DFT results

| Crystal | Symmetry | Case | Functional | Result |
|---|---|---|---|---|
| orthorhombic Ag3BaP | Cmcm | - | r2SCAN | ΔH_f -0.29 eV/atom |
| triclinic NiCu2TeO5 | P-1 | - | r2SCAN+U | mean atomic volume 12.2 Å^3/atom |
| triclinic ScAuO | P-1 | - | r2SCAN | mean atomic volume 14.9 Å^3/atom |
| monoclinic Mn5SiO12 | C2/m | - | r2SCAN+U | pitch length of the magnetic spiral 16 Å; spin-spiral turn angle between the closest neighbors that turn, measured from collinear alignment 79 degrees; spin-spiral twist rate q 231 ° per nm |
| orthorhombic BeNa2O2 | Fmmm | - | HSE06 | calculated min. direct gap 4.75 eV |
| ThCr2Si2-type Pd2BaAs2 | I4/mmm | - | r2SCAN | ΔH_f -0.83 eV/atom |
| tetragonal Pd2CoZr | P42/mmc | - | r2SCAN | ΔH_f -0.47 eV/atom |
| monoclinic HfSc2MnSe6 | P2/c | - | r2SCAN+rVV10 | ΔH_f -1.62 eV/atom |
| orthorhombic ZrY4Si | Pbcm | - | r2SCAN | ΔH_f -0.32 eV/atom |
| monoclinic VSiF7 | C2/c | - | r2SCAN+U+rVV10 | mass density 3.24 g/cm^3; E_compound − E_competing phases 49 meV atom⁻¹ |
| (021)-oriented orthorhombic HgSe surface | Pnma | - | r2SCAN+rVV10 | surface energy per unit area 0.29 J/m2 |
| orthorhombic AlScSiO5 | Pnnm | - | r2SCAN | mean atomic volume 12.0 Å^3/atom |
| monoclinic TcZrO4 | P2/c | - | r2SCAN | maximum local magnetic moment 1.68 μB; μ_0M 0.00 T; E(lowest non-FM order) − E(FM) -36 meV per magnetic atom |
| cubic SmS | Fm-3m | - | PBEsol | f → unoccupied band transition energy within Hubbard-I 6.2 eV |
| orthorhombic PbPd9 | Cmmm | - | r2SCAN | modulus of elasticity in shear 43 GPa; elastic modulus 118 GPa |
| triclinic CrCoF7 | P1 | - | r2SCAN+U+rVV10 | mean atomic volume 14.4 Å^3/atom |
| triclinic Nb2TiO4 | P1 | - | r2SCAN+U | mean atomic volume 12.1 Å^3/atom |
| SnWO3 | P-3 | no spin | r2SCAN+rVV10 | ΔH_f -1.74 eV/atom |
| orthorhombic InAgSe2 | - | - | r2SCAN+rVV10 | net magnetization 0.00 μB/atom |
| rhombohedral In2Sb2S | R-3m | start: HSE06 | G0W0@HSE06 with spin-orbit coupling | classification margin from one-shot GW 0.24 eV; E_inv (G0W0, negative for inverted bands) -0.76 eV; lasting inversion energy from one-shot GW -0.24 eV |
| tetragonal VSr3O5 | P4/nmm | - | r2SCAN+U | mass density 5.14 g/cm^3; E_compound − E_competing phases 7 meV atom⁻¹; DOS(E_F) 0.09 per eV per atom |
| (001)-oriented tetragonal Mn4WSiB2 surface | I4/mcm | - | r2SCAN | WF 4.85 eV |
| La2PtGe2 | P41212 | - | r2SCAN | net magnetization 0.00 μB/atom |
| beta-Cu3Sb | - | NM calculation | r2SCAN+rVV10 | calculated VBM–CBM gap 0.00 eV |